Computed values

Al on Si's site next to C on Si's site in alpha-quartz SiO2 [P3221] (net spin 1 μB at charge 0 and 0 μB at charge -1) was studied in DFT-HSE06 (remark: one vibration describes it poorly; such values missed their lab check), where its Huang Rhys factor (charge 0, from the geometry of charge -1) equals 40, its effective phonon energy (charge 0, along the 0/-1 configuration coordinate) equals 29 meV, its Huang Rhys factor (charge -1, from the geometry of charge 0) equals 35, its effective phonon energy (charge -1, along the 0/-1 configuration coordinate) equals 68 meV and its emission width at 0 K (electron capture at charge 0) equals 0.54 eV.